- ordered AgGa<sub>1.5</sub>Al<sub>0.5</sub> (space group C2/m): DFT (r2SCAN) bare plasma frequency ω<sub>pl</sub> 5.46 eV, v<sub>F</sub>,rms 9.04 ×10⁵ m/s, bulk resistivity × electron mean free path 15.9 ×10⁻¹⁶ Ω m², lowest Drude plasma frequency 4.44 eV, ω<sub>p</sub>,max 7.00 eV, resistivity scaling figure of merit ρλ for the best axis 10.6 ×10⁻¹⁶ Ω m²
- RuRhPd<sub>2</sub> (space group R3m): DFT (r2SCAN) electronic DOS at the Fermi energy 1.45 per eV per atom
- TiFeAs (space group P-62m): DFT (r2SCAN) Ti 3d PDOS at E<sub>F</sub> (states/eV/Ti atom) 0.77, Fe 3d PDOS at E<sub>F</sub> (states/eV/Fe atom) 0.50, As 4s PDOS at E<sub>F</sub> (states/eV/As atom) 0.005, As 4p PDOS at E<sub>F</sub> (states/eV/As atom) 0.072
- Ce<sub>3</sub>NpO<sub>8</sub> (space group R-3m): DFT (r2SCAN) net magnetic moment μ 0.25 μB per atom
- La<sub>2</sub>YAlN (space group P4/mmm): r2SCAN+rVV10 bulk modulus B 77 GPa
- Cm<sub>2</sub>Cu<sub>2</sub>I (space group P-6m2): r2SCAN+rVV10 mean atomic basin volume of curium from Bader analysis 23.7 Å3, mean atoms-in-molecules (AIM) basin volume for Cu 18.1 Å3, mean atoms-in-molecules (AIM) basin volume for I 40.8 Å3
- Ca2Cu4ZnGa3 (space group P-4m2): DFT (r2SCAN) Ca 3d PDOS at E<sub>F</sub> (states/eV/Ca atom) 0.51, Cu 3d PDOS at E<sub>F</sub> (states/eV/Cu atom) 0.12, Zn 3d PDOS at E<sub>F</sub> (states/eV/Zn atom) 0.010, Ga 4s PDOS at E<sub>F</sub> (states/eV/Ga atom) 0.054, Ga 4p PDOS at E<sub>F</sub> (states/eV/Ga atom) 0.68
- Sr<sub>4</sub>Pd (space group Pm-3m): DFT (r2SCAN) interband part of Im ε(ω) at a photon energy of 3 eV 3.1, interband part of Im ε(ω) at a photon energy of 5 eV 1.4